Calculations on CH3C(C)CO adsorbed on Ru(0001) with rev-vdW-DF2 (remark: this method missed its lab check) yield a formation energy E_f with respect to gaseous CH4, H2O and H2 of 3.42 eV.

Calculations on an isolated neutral P–K atom pair (spin-polarized (unrestricted), lowest state found) with scalar-relativistic r2SCAN yield a mean-square total spin ⟨S²⟩ at a distance of 0.15 Å of 2.00, a mean-square total spin ⟨S²⟩ at a distance of 0.2 Å of 2.00, a mean-square total spin ⟨S²⟩ at a distance of 0.25 Å of 2.00, a mean-square total spin ⟨S²⟩ at a distance of 0.3 Å of 2.00, a mean-square total spin ⟨S²⟩ at a distance of 0.35 Å of 0.00 and a mean-square total spin ⟨S²⟩ at a distance of 0.4 Å of 0.00.

Calculations on Al(acac)Cl2 adsorbed on Al/Rh-terminated RhAl(110) (acac: acetylacetonate) with rev-vdW-DF2 yield a ΔE_ZPE,ads of -0.02 eV, a q_ads (Bader) of -1.23 e, a ΔΦ upon adsorption (1 adsorbate per 1.77 nm²) of -0.16 eV and a highest harmonic wavenumber of the adsorbate of 3034 cm-1.

With HSE06 ΔSCF on r2SCAN+rVV10 geometries, we obtain for a C atom (in C5H7O2; bonded to 2 C and O) of reacted acetylacetone (enol) (split into C5H7O2 (on Al and N) and H (on N)) on bare AlN(10-10) (coverage 1.08 per nm²) (remark: its lab check passed, but had no case like this; other products may be lower) a C 1s core-level binding energy (CLBE, from the surface's pre-adsorption vacuum level, aligned to one measured peak) of 290.34 eV.